DFT results

crystal & symmetry & system & experimental value & method & remark & result \\
\hline
ZrCu2Tl2Se4 & C2/m & (001) in-plane biaxial strain of +1% & - & r²SCAN & - & E_strain 1.133 meV per atom; average in-plane stress (σxx + σyy)/2 (tensile > 0) 0.834 GPa \\
indium(III) arsenide & P6_3mc & in the unit cell of InSb & unstrained InAs (phase not stated): band gap = 0.36 eV (typical value) & PBEsol & - & calculated band-gap energy 0.0 eV \\
ZnCu6Ni & P4/mmm & (001) in-plane biaxial strain of +1.5% & - & r²SCAN & - & density of states within about 0.2 eV of the Fermi energy 0.334 states/eV per atom; E_strain 1.521 meV per atom; average in-plane stress (σxx + σyy)/2 (tensile > 0) 1.698 GPa \\
Mg3La2O6 & R3m & - & - & r²SCAN & doubtful: the cell is unstable against strain in DFT & c11 127.9 GPa; c12 99.07 GPa; c13 77.64 GPa; c33 184.8 GPa; c44 10.94 GPa \\
Sc5Ge3 & P6_3/mcm & (0001) in-plane biaxial strain of -1.5% & unstrained Sc5Ge3 (hexagonal, P63/mcm): a = 7.94, c = 5.88 Å & r²SCAN & - & unit-cell edge length a 7.817 Å; lattice parameter c 5.946 Å; crystal density 4.673 g/cm^3; ⟨dNN⟩ 2.726 Å; shortest center-to-vertex distance in the Ge coordination polyhedron 2.693 Å; maximum distance from Ge to its first-shell neighbors 3.398 Å \\
K3CsS2 & Fmmm & - & - & PBEsol & doubtful & hole effective mass mh* harmonically averaged over directions 3.056 m₀ \\
VNbNa2S4 & P-6m2 & - & - & r²SCAN & - & c33 154.3 GPa; c44 47.23 GPa; Poisson's ratio νH in the Hill approximation 0.225; longitudinal sound velocity vl (polycrystalline) 6.372 km/s; polycrystalline shear wave velocity 3.794 km/s; Debye temperature from elastic wave velocities 484.3 K \\
Zr3W3Ir2 & Pmm2 & - & - & PBEsol & - & density of states within about 0.2 eV of the Fermi energy 0.689 states/eV per atom \\